crystal; space group; system; method; remark; result
molybdite (molybdic anhydride); -; germanium-for-molybdenum substitution, 25% Ge substitution; HSE; -; "calculated energy gap between occupied and unoccupied states 1.203 eV; cell spin magnetic moment 2 μB; maximum local spin moment 0.853 μB"
monoclinic Ge4C; C2/m; (110) surface, slab thickness = 10.8 Å; AM05; doubtful: it includes the strain energy of another functional's geometry; E_surf 0.93 J/m²
t-hafnium(IV) oxide; -; tellurium-for-hafnium substitution, on 1 of 16 sublattice sites; HSE; -; energy of substitution 9.41 eV
SnPbCa2O6; -; slab model of the (010) surface, thickness ≈ 12 Å, indices referred to the ordered cell, S substituted for the outermost O; r²SCAN; -; electron affinity χ 5.57 eV
orthorhombic BiAg14Au; Amm2; neutral silver vacancy defect (site 3 of 7), simulation box of 32 atoms; HSE03; -; density of electronic states g(E) within roughly 0.4 eV on either side of the Fermi level 0.266 states/eV per atom
trigonal Au2Pd2Mo; P-3m1; -; LDA; -; density of electronic states g(E) within roughly 0.4 eV on either side of the Fermi level 0.735 states/eV per atom
hexagonal WNb2TaS8; P-6m2; neutral tantalum vacancy defect, simulation box of 48 atoms; rVV10; -; density of electronic states g(E) within roughly 0.4 eV on either side of the Fermi level 0.526 states/eV per atom
Ba2ZrS2Te2; I4/mmm; -; PET-OMat-S+D3(BJ) (machine-learned potential); -; volume per atom 31.0 Å^3/atom
orthorhombic V2HfP; Cmcm; -; r2SCAN+D3(BJ)-ATM; -; density of electronic states g(E) within roughly 0.2 eV on either side of the Fermi level 0.451 states/eV per atom
In4AlBP4As2; P1; -; LDA; doubtful: it includes the strain energy of another functional's geometry; formation energy from the elements -0.18 eV atom⁻¹
hexagonal Sn3CuAu4; P-6m2; neutral antisite copper on the tin sublattice (site 2 of 2), simulation box of 32 atoms; HISS; -; density of electronic states g(E) within roughly 0.4 eV on either side of the Fermi level 0.333 states/eV per atom
Sc8C3NS3; R-3m; neutral C-on-S antisite, 30-atom cell; r²SCAN; -; "average outward breathing displacement of the defect's nearest neighbours -0.203 angstrom; max. displacement of host atoms 0.223 angstrom"
cubic USi3 (uranium trisilicide); Pm-3m; (111) surface, slab thickness = 11.5 Å; r2SCAN+rVV10; -; density of electronic states g(E) within roughly 0.2 eV on either side of the Fermi level 0.927 states/eV per atom
orthorhombic CuPdLaCa; Amm2; barium-for-lanthanum substitution, on 1 of 6 sublattice sites; PET-MAD-S 1.6 (machine-learned potential); -; energy of substitution 0.60 eV
Fe2Pd8Au; C2/m; -; HSE; -; net spin moment 0.85 Bohr magnetons per atom
LaMn3Ge2; P63/mmc; (10-10) surface, 3.5 Å film; GGA-PBEsol; -; net spin moment 1.85 Bohr magnetons per atom